rev-vdW-DF2 predicts that an ordered monolayer of the carboxylic acid C7H5F9O2 (R-COOH → RCOO* + ½ H2, R = 1H,1H,2H,2H-perfluorohexyl) on bare Cu(111) (3.04 molecules per nm², 1 per cell) (remark: this kind of calculation missed its lab check) has a film thickness from the topmost atom of the uncoated substrate to the topmost atom of the monolayer, ignoring hydrogen of 9.2 angstrom.
rev-vdW-DF2 gives an ordered monolayer of the silanetriol C10H7F17O3Si (O-H* + R-Si(OH)3 → O-Si(OH)2R* + H2O, R = 1H,1H,2H,2H-perfluorodecyl) on OH-terminated α-Al2O3(0001) with a bridging OH density of 15.3 nm⁻² (3.41 molecules per square nanometre, with 2 in the computational cell) (remark: this kind of calculation missed its lab check; the silanes aren't cross-linked) a film thickness from the topmost atom of the uncoated substrate to the topmost atom of the monolayer, ignoring hydrogen of 13.7 angstrom.
rev-vdW-DF2 predicts that an ordered monolayer of the silanetriol C6H8O3Si (O-H* + R-Si(OH)3 → O-Si(OH)2R* + H2O, R = phenyl) on α-quartz SiO2(0001) surface with a geminal silanol density of 9.7 nm⁻² (3.25 molecules per square nanometre, with 2 in the computational cell) (remark: this kind of calculation missed its lab check; the silanes aren't cross-linked) has a film thickness from the topmost atom of the uncoated substrate to the topmost atom of the monolayer, ignoring hydrogen of 5.5 angstrom.
rev-vdW-DF2 predicts that an ordered monolayer of the thiol C8H18S (R-SH → RS* + ½ H2, R = octyl) on clean (100) facet of TiN (3.2 molecules per square nanometre, with 2 in the computational cell) (remark: this kind of calculation missed its lab check) has a film thickness from the topmost atom of the uncoated substrate to the topmost atom of the monolayer, ignoring hydrogen of 8.2 angstrom.
rev-vdW-DF2 gives an ordered monolayer of the phosphonic acid C6H7O3P (R-PO(OH)2 → RPO3* + H2, R = phenyl) on pristine (110) facet of Mo (3.58 molecules per square nanometre, with 1 in the computational cell) (remark: this kind of calculation missed its lab check) a film thickness from the topmost atom of the uncoated substrate to the topmost atom of the monolayer, ignoring hydrogen of 7.0 angstrom.
rev-vdW-DF2 gives an ordered monolayer of the alcohol C18H38O (R-OH → RO* + H*, R = octadecyl, H* on a surface anion) on bare monoclinic WO3(001) (1.84 molecules per nm², 1 per cell) (remark: this kind of calculation missed its lab check; protons moved, so the layer isn't quite the equation's product) a film thickness from the topmost atom of the uncoated substrate to the topmost atom of the monolayer, ignoring hydrogen of 7.9 angstrom.
rev-vdW-DF2 predicts that an ordered monolayer of the thiol C10H5F17S (R-SH → RS* + H*, R = 1H,1H,2H,2H-perfluorodecyl, H* on a surface anion) on clean monoclinic HfO2(001) (2.53 molecules per square nanometre, with 2 in the computational cell) (remark: this kind of calculation missed its lab check) has a film thickness from the topmost atom of the uncoated substrate to the topmost atom of the monolayer, ignoring hydrogen of 10.9 angstrom.
rev-vdW-DF2 gives an ordered monolayer of the alcohol C12H26O (R-OH → RO* + H*, R = dodecyl, H* on a surface anion) on TiO2(101) (anatase, clean surface) (5.17 molecules per square nanometre, with 2 in the computational cell) (remark: this kind of calculation missed its lab check; protons moved, so the layer isn't quite the equation's product) a film thickness from the topmost atom of the uncoated substrate to the topmost atom of the monolayer, ignoring hydrogen of 14.7 angstrom.
rev-vdW-DF2 gives an ordered monolayer of the phosphonic acid C4H11O3P (R-PO(OH)2 → RPO3H* + ½ H2, R = butyl) on pristine (110) facet of W (4.72 molecules per square nanometre, with 1 in the computational cell) (remark: this kind of calculation missed its lab check) a film thickness from the topmost atom of the uncoated substrate to the topmost atom of the monolayer, ignoring hydrogen of 7.4 angstrom.
rev-vdW-DF2 gives an ordered monolayer of the phosphonic acid C18H39O3P (R-PO(OH)2 → RPO3H* + ½ H2, R = octadecyl) on pristine (111) facet of Ag (3.47 molecules per square nanometre, with 1 in the computational cell) (remark: this kind of calculation missed its lab check) a film thickness from the topmost atom of the uncoated substrate to the topmost atom of the monolayer, ignoring hydrogen of 17.2 angstrom.
rev-vdW-DF2 predicts that an ordered monolayer of the thiol C8H18S (R-SH → RS* + ½ H2, R = octyl) on pristine (110) facet of Ta (4.35 molecules per square nanometre, with 1 in the computational cell) (remark: this kind of calculation missed its lab check) has a film thickness from the topmost atom of the uncoated substrate to the topmost atom of the monolayer, ignoring hydrogen of 10.2 angstrom.
rev-vdW-DF2 predicts that an ordered monolayer of the phosphonic acid C12H11O3P (R-PO(OH)2 → RPO3H* + H*, R = biphenyl-4-yl, H* on a surface anion) on clean (111) facet of Cu2O (3.23 molecules per square nanometre, with 1 in the computational cell) (remark: this kind of calculation missed its lab check; a non-stoichiometric surface may be more stable; includes a rearrangement of the surface) has a film thickness from the topmost atom of the uncoated substrate to the topmost atom of the monolayer, ignoring hydrogen of 8.9 angstrom.
rev-vdW-DF2 predicts that an ordered monolayer of the thiol C11H22S (R-SH → RS* + ½ H2, R = undec-10-enyl) on bare Ru(0001) (3.97 molecules per nm², 1 per cell) (remark: this kind of calculation missed its lab check) has a film thickness from the topmost atom of the uncoated substrate to the topmost atom of the monolayer, ignoring hydrogen of 11.5 angstrom.
rev-vdW-DF2 predicts that an ordered monolayer of the carboxylic acid C5H10O2 (R-COOH → RCOO* + H*, R = butyl, H* on a surface anion) on clean monoclinic ZrO2(-111) (2.25 molecules per square nanometre, with 1 in the computational cell) (remark: this kind of calculation missed its lab check) has a film thickness from the topmost atom of the uncoated substrate to the topmost atom of the monolayer, ignoring hydrogen of 3.2 angstrom.
rev-vdW-DF2 gives an ordered monolayer of the thiol C12H26S (R-SH → RS* + H*, R = dodecyl, H* on a surface anion) on clean (10-10) facet of GaN (2.43 molecules per square nanometre, with 2 in the computational cell) (remark: this kind of calculation missed its lab check) a film thickness from the topmost atom of the uncoated substrate to the topmost atom of the monolayer, ignoring hydrogen of 8.9 angstrom.
rev-vdW-DF2 gives an ordered monolayer of the phosphonic acid C8H19O3P (R-PO(OH)2 → RPO3* + H2, R = octyl) on pristine (111) facet of Au (3.92 molecules per square nanometre, with 2 in the computational cell) (remark: this kind of calculation missed its lab check; without the herringbone reconstruction) a film thickness from the topmost atom of the uncoated substrate to the topmost atom of the monolayer, ignoring hydrogen of 10.3 angstrom.